Computed values

[r²SCAN] Pd₂AgZn₉ [P4/mmm]: bulk modulus = 120 GPa
[r²SCAN] ordered YPd₂In₀.₅Al₀.₅ [P3̄m1]: bulk modulus = 111 GPa
[r²SCAN] beryllium [P6₃/mmc]: bulk modulus = 125 GPa; vs experiment: bulk modulus 115 GPa (polycrystal, grade I-701-H)
[r²SCAN] TiNbVAl [F-43m]: bulk modulus = 131 GPa